{"formula": "AgScP2S6 monolayer isostructural with monolayer CuInP2S6", "case": "relaxed from a polar start, dipole pointing up", "xc": "r2SCAN+rVV10", "remark": "this method missed its lab check; it has no polar well", "mobile-ion displacement above the layer middle [Å]": 0.003}
{"formula": "gaseous SiMe2(OEt)2", "case": "name: diethoxydimethylsilane", "xc": "binary-encounter-Bethe (BEB) theory on G0W0 levels//ωB97X-D3(BJ)", "remark": "this method missed its lab check", "peak total electron-impact ionisation cross-section [Å²]": 24.6}